compound, symmetry, theory, result
Sn₅Ir₃Ca₂, Cmc2₁, r²SCAN, mean net atomic charge of Ca from Bader analysis 1.37 e; mean net atomic charge of Ir from Bader analysis -1.50 e; mean net atomic charge of Sn from Bader analysis 0.35 e
PuNaK₂F₈, I4/mmm, r2SCAN+U, mean net atomic charge of K from Bader analysis 0.90 e; mean net atomic charge of Na from Bader analysis 0.92 e; mean net atomic charge of Pu from Bader analysis 2.98 e; mean net atomic charge of F from Bader analysis -0.71 e
Mn2TiSi, Fm-3m, r²SCAN, mean net atomic charge of Mn from Bader analysis -0.27 e; mean net atomic charge of Ti from Bader analysis 1.17 e; mean net atomic charge of Si from Bader analysis -0.63 e
AgLiBr₂, P4̄m2, r2SCAN+rVV10, mean net atomic charge of Li from Bader analysis 0.90 e; mean net atomic charge of Ag from Bader analysis 0.48 e; mean net atomic charge of Br from Bader analysis -0.69 e
Sr2ScAsO6, Fm-3m, r²SCAN, mean net atomic charge of Sr from Bader analysis 1.63 e; mean net atomic charge of Sc from Bader analysis 2.08 e; mean net atomic charge of As from Bader analysis 2.91 e; mean net atomic charge of O from Bader analysis -1.37 e
Ir₃CaGe₂, P6/mmm, r²SCAN, mean net atomic charge of Ca from Bader analysis 1.48 e; mean net atomic charge of Ir from Bader analysis -0.78 e; mean net atomic charge of Ge from Bader analysis 0.43 e
ordered AgIn₀.₅Ga₀.₅, R3̄m, r²SCAN, mean net atomic charge of Ag from Bader analysis -0.18 e; mean net atomic charge of In from Bader analysis 0.17 e; mean net atomic charge of Ga from Bader analysis 0.19 e
Zn₂AuMgY₄, R3̄m, r²SCAN, mean net atomic charge of Y from Bader analysis 1.46 e; mean net atomic charge of Mg from Bader analysis 0.49 e; mean net atomic charge of Au from Bader analysis -2.28 e; mean net atomic charge of Zn from Bader analysis -2.02 e
PuTl₂KF₆, P1̄, r2SCAN+U, mean net atomic charge of K from Bader analysis 0.89 e; mean net atomic charge of Tl from Bader analysis 0.86 e; mean net atomic charge of Pu from Bader analysis 2.28 e; mean net atomic charge of F from Bader analysis -0.82 e
Ag₂NaF₄, I4₁/amd, r²SCAN, mean net atomic charge of Na from Bader analysis 0.91 e; mean net atomic charge of Ag from Bader analysis 0.99 e; mean net atomic charge of F from Bader analysis -0.72 e
PtIr₂La₄, I4̄2d, r²SCAN, mean net atomic charge of La from Bader analysis 1.37 e; mean net atomic charge of Ir from Bader analysis -1.89 e; mean net atomic charge of Pt from Bader analysis -1.68 e
CsRb2LaF6, C2/m, r²SCAN, mean net atomic charge of Cs from Bader analysis 0.92 e; mean net atomic charge of Rb from Bader analysis 0.91 e; mean net atomic charge of La from Bader analysis 2.31 e; mean net atomic charge of F from Bader analysis -0.84 e